Computed values

r²SCAN run on Mo6Fe5BeB6 (molybdenum iron beryllium boride) in Pmn2_1, #31 finished: enthalpy of formation = -0.34 eV atom⁻¹
r²SCAN run on Ga3BaSbO5 in P1, #1 finished: enthalpy of formation = -2.02 eV atom⁻¹
PBEsol run on FePdAs in P4/nmm finished: enthalpy of formation = -0.27 eV atom⁻¹
r2SCAN+rVV10 run on NaMoRe2O6 (sodium molybdenum rhenium oxide) in P-1, #2 finished: enthalpy of formation = -1.80 eV atom⁻¹
PBEsol run on FeV2N3 (iron vanadium nitride) in P-6m2, #187 finished: enthalpy of formation = -0.89 eV atom⁻¹
r²SCAN run on intermetallic W5AuBi in Pm, #6 finished: enthalpy of formation = 0.05 eV atom⁻¹
r²SCAN run on Al3C2N in R-3m finished: enthalpy of formation = -0.57 eV atom⁻¹
r2SCAN+rVV10 run on VSCl in P2_1/m, #11 finished: enthalpy of formation = -1.42 eV atom⁻¹